| formula | symmetry | system | method | remark | heat of formation [eV/atom] |
|---|---|---|---|---|---|
| orthorhombic Ag$_{3}$AsS$_{4}$ | Pmn2$_{1}$, no. 31 | - | DFT-PBEsol | - | -0.09 |
| orthorhombic Sr$_{4}$Ga$_{3}$Ge | Pmm2, no. 25 | - | DFT-PBEsol | - | -0.48 |
| hexagonal WNi$_{7}$ | P$\bar{6}$m2, no. 187 | - | DFT (LDA) | - | -0.05 |
| monoclinic La$_{4}$AgZn$_{2}$Al | C2/m, no. 12 | ordered C2/m structure | PET-OMAD-S (machine-learned potential) | doubtful: it relaxed to a cell whose proportions differ from the given one's by over 8% | -0.36 |
| AgAl2Te4 | P-42m | - | DFT-r2SCAN | - | -0.40 |
| PbSnZnSe3 | I4mm | - | r2SCAN+SOC | doubtful: it includes the strain energy of another functional's geometry | -0.46 |
| monoclinic CoRuNi$_{16}$ | C2/m, no. 12 | - | DFT-PBEsol | - | 0.02 |
| monoclinic MgCd$_{3}$Te$_{4}$ | P2$_{1}$/m, no. 11 | - | revTPSS | doubtful: it includes the strain energy of another functional's geometry | -0.41 |
| monoclinic AgCd$_{2}$InSe$_{4}$ | Cm, no. 8 | - | LAK | doubtful: it includes the strain energy of another functional's geometry | -0.69 |
| SnMoSeTe3 | P-6m2 | - | DFT (LDA) | doubtful: it includes the strain energy of another functional's geometry | -0.11 |
| monoclinic HfZr$_{2}$NbSe$_{8}$ | P2/m, no. 10 | - | rev-vdW-DF2 | - | -1.21 |
| AgC4N3 | Ima2 | - | r2SCAN+D3(BJ) | - | 0.44 |
| Ba2Pt3CuSn4 | P-4m2 | - | PET-OMat-S (machine-learned potential) | - | -0.67 |
| rhombohedral Ga$_{8}$As$_{3}$Sb$_{5}$ | R3m, no. 160 | - | OFR2 | doubtful: it includes the strain energy of another functional's geometry | -0.23 |
| CeAu2Si2 | I4/mmm | - | DFT-r2SCAN | - | -0.64 |
| Li2KAsI6 | R-3 | - | DFT (LDA) | doubtful: it includes the strain energy of another functional's geometry | -1.16 |